First-principles data

Task: estimate the HSE result for Nb$_6$CN$_5$ (Amm2).
Answer: density of states within about 0.4 eV of the Fermi energy 0.099 states/eV per atom

Task: estimate the HSE result for NbMo$_2$ (Fd$\bar{3}$m).
Answer: density of states within about 0.4 eV of the Fermi energy 0.786 states/eV per atom and max. Γ phonon freq. (computed cell) 364.0 cm^-1

Task: estimate the r²SCAN result for YRu$_2$GeAs (I4mm).
Answer: density of states within about 0.4 eV of the Fermi energy 0.376 states/eV per atom and max. Γ phonon freq. (computed cell) 293.5 cm^-1

Q: What does HSE12 give for PdAl (R$\bar{3}$m)?
A: The density of states within about 0.4 eV of the Fermi energy is 0.243 states/eV per atom.

Q: What does GGA-PBEsol give for Ge$_4$SnSi$_2$C (Pm)?
A: The density of states within about 0.4 eV of the Fermi energy is 0.246 states/eV per atom, the max. Γ phonon freq. (computed cell) is 552.0 cm^-1 and the energy of mixing ΔE$_{mix}$ (reference states: Ge$_4$Si$_3$C and Ge$_4$Sn$_3$C, both in space group Pm) is 71.38 meV/atom.

Task: estimate the r²SCAN+rVV10 result for VMoP$_2$ (Pmm2) ((1,1) superlattice).
Answer: density of states within about 0.4 eV of the Fermi energy 0.493 states/eV per atom, isotropically averaged Drude plasma energy 4.080 eV and direction-averaged resistivity scaling figure of merit (ρ$_{0λ}$) 12.68 10⁻¹⁶ Ω m²

Task: estimate the HSE result for W$_2$NbCN$_2$ (Imm2).
Answer: density of states within about 0.4 eV of the Fermi energy 0.241 states/eV per atom

Task: estimate the r²SCAN result for BaZnAg$_2$Ga (I4mm).
Answer: density of states within about 0.4 eV of the Fermi energy 0.495 states/eV per atom, max. Γ phonon freq. (computed cell) 160.2 cm^-1 and energy of mixing ΔE$_{mix}$ (reference states: BaZn$_3$Ga and BaAg$_3$Ga, both in space group I4mm) 1.210 meV/atom

Task: estimate the HSE result for HfMoGe (Pnma) (under biaxial strain of +1% in the (010) plane, other dimensions fixed).
Answer: density of states within about 0.4 eV of the Fermi energy 0.339 states/eV per atom, strain energy E$_s$ 4.597 meV/atom and mean in-plane stress σ$_∥$ (positive = tensile) 4.227 GPa

Task: estimate the rMS-RPBEl result for Sn2GeC9 (P3m1).
Answer: density of states within about 0.4 eV of the Fermi energy 0.171 states/eV per atom

Q: What does WC give for Hf$_3$Ti$_3$In$_2$ (C222) (remark: doubtful: the average over energy may be far from the value at the Fermi level itself, and can even change the other way)?
A: The density of states within about 0.4 eV of the Fermi energy is 1.004 states/eV per atom.

Task: estimate the SG4 result for Ba$_2$Zn (C2/m).
Answer: density of states within about 0.4 eV of the Fermi energy 0.987 states/eV per atom

Task: estimate the SCAN result for Nb$_3$CN$_2$ (Ima2).
Answer: density of states within about 0.4 eV of the Fermi energy 0.258 states/eV per atom

Q: What does optB88-vdW give for Ca$_2$La$_2$Ir (P4/mmm)?
A: The density of states within about 0.4 eV of the Fermi energy is 0.929 states/eV per atom.

Task: estimate the LAK result for TaVSi2SbP (P4mm).
Answer: density of states within about 0.4 eV of the Fermi energy 0.250 states/eV per atom

Q: What does HISS give for Y6BiO12 (R-3) (-2.4% uniaxial strain along [0001], other dimensions held)?
A: The density of states within about 0.4 eV of the Fermi energy is 0.419 states/eV per atom, the strain energy E$_s$ is 7.229 meV/atom and the uniaxial stress (+ tensile, − compressive) is -7.239 GPa.

Q: What does GGA-PBEsol give for MgNi$_2$AsP (Fmm2)?
A: The density of states within about 0.4 eV of the Fermi energy is 0.446 states/eV per atom and the max. Γ phonon freq. (computed cell) is 398.6 cm^-1.

Task: estimate the HSE06+D3(BJ) result for Ta$_2$Sn$_2$S$_7$Se (P3m1) (under uniaxial strain of -1.5% in the [11$\bar{2}$0] direction).
Answer: density of states within about 0.4 eV of the Fermi energy 0.230 states/eV per atom, strain energy E$_s$ 2.046 meV/atom and uniaxial stress (+ tensile, − compressive) -2.315 GPa

Q: What does r²SCAN+rVV10 give for MgMoSe$_4$ (C2/c)?
A: The density of states within about 0.4 eV of the Fermi energy is 0.336 states/eV per atom.

Q: What does optB88-vdW give for Y$_3$As$_2$Se (C2/m)?
A: The density of states within about 0.4 eV of the Fermi energy is 0.295 states/eV per atom.

Q: What does DFT-LDA give for Ti2CoPtNi2Zn2 (C222)?
A: The density of states within about 0.4 eV of the Fermi energy is 0.488 states/eV per atom and the energy of mixing ΔE$_{mix}$ (reference states: TiPtNiZn and TiCoNiZn, both in space group I$\bar{4}$m2) is 15.24 meV/atom.

Q: What does SG4 give for ZrRh$_2$Ga (Immm)?
A: The density of states within about 0.4 eV of the Fermi energy is 0.311 states/eV per atom.

Task: estimate the GGA-PBEsol result for Si4As7N (R3).
Answer: density of states within about 0.4 eV of the Fermi energy 0.206 states/eV per atom

Q: What does BLYP give for In6N3PAs2 (P31m) (at 6 GPa)?
A: The density of states within about 0.4 eV of the Fermi energy is 0.137 states/eV per atom.